Simulation summary

formula	system	method	Hirshfeld partial charge on copper [e]
gaseous Cu(NH3)⁻	singlet, in loosely held pieces, anion of: amminecopper	ωB97X-D3(BJ)	-0.87